Simulation summary

Calculations on KZn(HPO4)(H2PO4)·H2O [P-1] with DFT-r2SCAN yield a B/G ratio of 2.32, a speed of longitudinal sound waves of 4.19 km s⁻¹, a transverse wave speed c_T of 2.19 km s⁻¹, a Debye sound velocity v_D of 2.45 km s⁻¹, a θ_D of 326 K and a κ_min of 0.95 W m-1 K-1.

With DFT-r2SCAN, we obtain for ordered ZnGa0.5Al0.5 [#12] a C46 of -16.6 GPa.

With DFT-HSE06, we obtain for Cs2Mg3H8 [#12] a theoretical energy gap of 3.75 eV.

Calculations on Y4InTe3 [#65] with r2SCAN+rVV10 yield an incompressibility of 60 GPa.

Calculations on BaIr2PdGa4 [#166] with DFT-r2SCAN yield an imaginary part of the dielectric constant due to interband transitions at 0.5 eV of 45, an imaginary part of the dielectric constant due to interband transitions at 0.75 eV of 30, an imaginary part of the dielectric constant due to interband transitions at 1 eV of 30, an imaginary part of the dielectric constant due to interband transitions at 1.25 eV of 26, an imaginary part of the dielectric constant due to interband transitions at 1.5 eV of 26 and an imaginary part of the dielectric constant due to interband transitions at 2 eV of 15.

Calculations on C15H12F2N4O [#2] with DFT-HSE06 yield a theoretical energy gap of 3.49 eV.

With DFT-r2SCAN, we obtain for quaternary Heusler MnCoRhSn a shear elastic modulus of 75.7 GPa, an E of 197 GPa, a Poisson ratio of 0.30, a density ρ of 9.64 g/cm³, an inverse volume compressibility of 168 GPa and a universal elastic anisotropy index of 1.0.

With DFT-r2SCAN, we obtain for CaY2Se3 [#164] a real part of the dielectric constant at a wavelength of 633 nm of -4.2 and an optical dielectric constant (imaginary part, 633 nm) of 3.5.

With DFT-r2SCAN, we obtain for In3Ga4Sn2 [P-1] a L* of 92, a CIELAB a* of 0.00, a CIE b* of -1 and a C* of 1.

With DFT-r2SCAN, we obtain for Pd3AuZn4 [#123] a Bader volume averaged over Pd sites of 16.8 Å^3, a Bader volume averaged over Au sites of 19.5 Å^3 and a Bader volume averaged over Zn sites of 11.3 Å^3.

Calculations on NbV3Ru6 [P21/m] with DFT-r2SCAN yield a DOS at the Fermi level of 0.55 per eV per atom.

With DFT-r2SCAN, we obtain for Hf6MoPt [#139] a Bader volume averaged over Hf sites of 19.0 Å^3, a Bader volume averaged over Mo sites of 21.3 Å^3 and a Bader volume averaged over Pt sites of 25.3 Å^3.

With DFT-r2SCAN, we obtain for Pd2Ag4Au3 [#12] a ħω_p (intraband, unscreened) of 6.15 eV, a lowest bare plasma energy over all polarisations of 5.96 eV, a negative of the ratio of the real to the imaginary part of the permittivity at 633 nm of 0.71, an opaque-surface solar absorptance α_sol of 30 %, a daylight transmittance of a 10 nm film of 35 % and a width of the hyperbolic frequency range of 0.00 eV.

With DFT-r2SCAN, we obtain for ordered MgSe0.75S0.25 [#221] an electron density-of-states effective mass of 0.32 m₀, an effective conduction band density of states (300 K) of 4.5e+18 cm^-3, an energy separation between the two lowest conduction bands of 0.15 eV, a hole effective mass of 0.88 m₀, a hole density-of-states effective mass of 3.6 m₀ and an effective density of states in the valence band at 300 K of 1.7e+20 cm^-3.

Calculations on CrTiVSe4 [#8] with DFT-r2SCAN yield a B/G ratio of 1.40, a speed of longitudinal sound waves of 4.78 km s⁻¹, a transverse wave speed c_T of 2.89 km s⁻¹, a Debye sound velocity v_D of 3.20 km s⁻¹, a θ_D of 351 K and a κ_min of 0.80 W m-1 K-1.

With r2SCAN+rVV10 shifted to the HSE06 gap, we obtain for GaI2 [C2/m] a refractive index at 589 nm for light polarized along b of 2.25, a principal refractive index at 589 nm (axis inclined 31° to c) of 2.43 and a real part of the refractive index at 589 nm with the electric field 40° off the a axis of 2.47.